Compound & Symmetry & Theory & Remark & Result \\
\hline
C4H5NO4S & P-1 & PBEsol+D3(BJ) & - & computed direct band gap 3.654 eV \\
Au1 Mg1 Rb1 Te2 & Cmme & DFT (PBEsol) & doubtful & hole conductivity effective mass (directional harmonic mean) 0.571 m₀ \\